Calculated properties

According to r²SCAN, the (0001) surface of KAs4O6(N3) (space group P6/mmm) (ending in half a plane of K over 3 O, from the bulk band edges) has an ionization potential (IP) of 4.94 eV.
At the r²SCAN level, a (20-1) slab of Sc$_2$Si$_9$B$_{36}$C (space group Cm) (outermost layer a half layer of Sc, subsurface Si$_3$B$_3$C, from the bulk band edges) shows an ionization potential (IP) of 5.13 eV.
According to HSE06, a (102) slab of ordered Hf$_{0.75}$Zr$_{0.25}$O$_2$ (space group P-1) (outermost layer 4 O, subsurface 2 O, from the bulk band edges) has an ionization potential (IP) of 6.93 eV.
According to HSE06, a (0001) slab of takedaite (Ca$_3$(BO$_3$)$_2$) (outermost layer BO$_3$, subsurface 3 Ca, from the bulk band edges) has an ionization potential (IP) of 6.51 eV.
According to r2SCAN+U+rVV10, a (10-10) slab of RbNiBr$_3$ (space group P6$_3$/mmc) (outermost layer RbBr, subsurface 2 Br, from the bulk band edges) has an ionization potential (IP) of 5.91 eV.
According to HSE06, a (01-11) slab of Ho$_2$O$_2$S (space group P-3m1) (outermost layer O, subsurface Ho, from the bulk band edges) (remark: 4f levels left out) has an ionization potential (IP) of 6.06 eV.
According to r2SCAN+rVV10, the (111) surface plane of vacancy-ordered double perovskite cesium hexachloroplatinate (Cs termination above 3 Cl, from the bulk band edges) has an ionization potential (IP) of 6.73 eV.
According to r2SCAN+U, a (001) slab of CoAl$_4$B$_2$O$_{10}$ (space group P2$_1$/c) (outermost layer O, subsurface O and Al, from the bulk band edges) has an ionization potential (IP) of 7.72 eV.
According to HSE06, a (001) slab of Ba$_3$AlAs$_3$ (space group Cmce) (outermost layer Ba, subsurface 2 Ba, from the bulk band edges) has an ionization potential (IP) of 3.14 eV.
At the HSE06 level, a (103) slab of Ba$_2$CaCu$_2$HgO$_6$ (Hg1212) (outermost layer a half layer of CaHg, subsurface CuO, from the bulk band edges) shows an ionization potential (IP) of 3.83 eV.
At the HSE06 level, a (001) slab of EuGeS$_3$ (space group P-1) (outermost layer 3 S, subsurface Eu, from the bulk band edges) shows an ionization potential (IP) of 5.09 eV.
At the HSE06 level, a (100) slab of GdScS$_3$ (space group Pnma) (outermost layer 2 S, subsurface Gd, from the bulk band edges) shows an ionization potential (IP) of 6.41 eV.
According to HSE06, the (001) surface of CsLa2CuSe4 (space group Cmcm) (ending in CsCuSe over Se, from the bulk band edges) has an ionization potential (IP) of 4.65 eV.
At the HSE06 level, a (010) slab of thortveitite-type Zn$_2$P$_2$O$_7$ (outermost layer Zn, subsurface 2 O, from the bulk band edges) shows an ionization potential (IP) of 8.06 eV.
At the r²SCAN level, a (110) slab of ZnSO$_4$ (space group Cmcm) (outermost layer a half layer of Zn, subsurface O, from the bulk band edges) shows an ionization potential (IP) of 7.63 eV.
According to HSE06, the (101) surface of KSn2Cl5 (space group I4/mcm) (ending in half a plane of Cl over Cl and Sn, from the bulk band edges) has an ionization potential (IP) of 6.90 eV.
At the HSE06 level, a (011) slab of ordered AgCd$_{0.5}$Zn$_{1.5}$GaS$_4$ (space group P1) (outermost layer Ag, subsurface S, from the bulk band edges) shows an ionization potential (IP) of 6.66 eV.
At the HSE06 level, a (100) slab of SrVHTeO$_6$ (space group P2$_1$/c) (outermost layer SrHO, subsurface O, from the bulk band edges) shows an ionization potential (IP) of 7.11 eV.
According to HSE06, a (100) slab of ordered Mg$_{0.5}$Zn$_{0.5}$O (space group Pmc2$_1$) (outermost layer ZnO, subsurface MgO, from the bulk band edges) has an ionization potential (IP) of 7.62 eV.
At the HSE06 level, a (010) slab of Zn$_2$MnTe$_3$ (space group Cc) (outermost layer ZnMnTe$_2$, subsurface ZnMnTe$_2$, from the bulk band edges) shows an ionization potential (IP) of 5.86 eV.
According to r²SCAN, a (001) slab of BaNi$_2$S$_4$ (space group P2$_1$/m) (outermost layer a half layer of BaS, subsurface BaS, from the bulk band edges) has an ionization potential (IP) of 3.93 eV.
According to HSE06, the (210) surface of Gd2Si2O7 (space group Pnma) (ending in O over O, from the bulk band edges) has an ionization potential (IP) of 8.72 eV.
According to HSE06, a (001) slab of Ti$_3$Ni$_4$Sb$_4$ (space group I-42m) (outermost layer a half layer of Ni, subsurface TiSb$_2$, from the bulk band edges) has an ionization potential (IP) of 4.80 eV.
At the r²SCAN level, a (01-12) slab of Ba$_2$Re$_6$S$_{11}$ (space group R-3c) (outermost layer a half layer of S, subsurface BaS, from the bulk band edges) shows an ionization potential (IP) of 4.51 eV.
At the HSE06 level, the (12-30) face of AlMnS7Y3 (space group P63) (outermost layer 2 S, subsurface S, from the bulk band edges) shows an ionization potential (IP) of 6.65 eV.
According to r2SCAN+U, a (01-12) slab of MnZr(BO$_3$)$_2$ (space group R-3) (outermost layer a half layer of O, subsurface a half layer of B$_2$O$_2$, a half layer of O and MnZr, from the bulk band edges) has an ionization potential (IP) of 6.88 eV.
At the HSE06 level, the (10-11) surface of hexagonal WSi2 (space group P6222) (ending in Si over WSi, from the bulk band edges) shows an ionization potential (IP) of 4.63 eV.
According to HSE06, a (011) slab of montroydite (HgO) (space group Pnma) (outermost layer O, subsurface 2 Hg, from the bulk band edges) has an ionization potential (IP) of 7.16 eV.
According to HSE06, a (010) slab of double perovskite Ca$_2$ScSbO$_6$ (outermost layer 2 O, subsurface Ca, from the bulk band edges) has an ionization potential (IP) of 7.86 eV.
According to HSE06, a (100) slab of BiMnSnO$_6$ (space group P4$_2$nm) (outermost layer O, subsurface 2 O, BiMnSn, 2 O, O, O, 2 O, BiMnSn and 2 O, from the bulk band edges) has an ionization potential (IP) of 6.77 eV.
According to r²SCAN, a (010) slab of Bi$_6$Cr$_2$O$_{15}$ (space group Ccc2) (outermost layer O, subsurface Bi, from the bulk band edges) has an ionization potential (IP) of 6.57 eV.
At the r²SCAN level, the (010) surface of BaIn2(P2O7)2 (space group C2/c) (ending in half a plane of O over half a plane of Ba, 2 P, half a plane of O and 2 O, from the bulk band edges) shows an ionization potential (IP) of 6.98 eV.